a free-standing (001) film of 6 cation layers cut from brookite (Pbca) TiO2, indexed on a 9.2 × 5.4 × 5.1 Å cell, with 1 × (3 O replaced by 2 N) on each face per 50 Å² cell by r2SCAN on r2SCAN+rVV10 geometries (remark: not checked against measurements; these methods wrongly put other TiO2 phases below rutile) → energy relative to bulk rutile (P42/mnm) and free NH₃ and H₂O at 0 K 639.0 meV per cation, E_rel of the parent bulk (ref. bulk rutile, P42/mnm) -28.7 meV per cation